Compound & Symmetry & System & Functional & Result & measured \\
\hline
Pb$_3$SnCo$_8$Mn$_4$ & Pm$\bar{3}$m & uniaxial strain ε = -0.8% along [001] & PBEsol+DMFT & largest lasting moment of a d shell in the paramagnet 3.623 μB; largest instantaneous moment of a d shell 3.755 μB & - \\
ordered Pb$_2$CdTe$_{0.5}$S$_{0.5}$Se$_2$ & C2 & (100) biaxial strain, ε$_∥$ = +1.6%, ε$_⊥$ = 0 & M06-SX & theoretical smallest direct gap 1.386 eV & - \\
Bi$_4$In$_2$Ba$_3$ & C2/m & uniaxial strain ε = +0.5% along [001] & r2SCAN & longest distance from In to its first shell of neighbours 3.096 Å; mean transverse strain -0.150 % & - \\
Sn$_3$AuPd$_{12}$ & P4/mmm & - & vdW-DF-cx & density of states within about 0.4 eV of the Fermi level 0.726 states/eV per atom & - \\
Cu2ZnSnS4 & I-4 & -1.2% uniaxial strain along [110] & revM06 & theoretical band gap 3.2 eV & - \\
Cu$_5$V$_4$O$_{12}$ & C2/c & - & r²SCAN+rVV10 & volume 10 Å³ per atom & - \\
Ag$_3$BrI$_2$ & Imm2 & - & HSE06 & theoretical smallest direct gap 2.380 eV; hole mass (harmonic mean over directions) 0.525 m_e & - \\
LaHO$_2$ & P2$_1$/m & - & PBEsol & density 5.459 g/cm³; mean distance to the nearest neighbour 1.680 Å; lattice constant a 4.407 Å; lattice constant b 3.900 Å; lattice constant c 6.368 Å; β of the conventional cell 107.2 ° & density = 5360 kg/m³ (monoclinic) \\